DFT results

crystal & symmetry & theory & stiffness matrix element C11 [GPa] & stiffness matrix element C12 [GPa] & stiffness matrix element C13 [GPa] & stiffness matrix element C33 [GPa] & stiffness matrix element C44 [GPa] & stiffness matrix element C14 [GPa] \\
\hline
CdZnSeS & P3m1, No. 156 & DFT-r2SCAN & 90.8 & 48.7 & 41.9 & 114 & 17.6 & -1.1 \\